First-principles data

- rhombohedral CsYTe2 (R-3m): r2SCAN+rVV10 magnetization M 0.00 μB/atom
- tetragonal Na4AgAu (P4/mcc): r2SCAN magnetization M 0.00 μB/atom
- PbTeO3 (R3m): r2SCAN magnetization M 0.00 μB/atom
- rhombohedral CsPb7 (R-3m): PBEsol magnetization M 0.00 μB/atom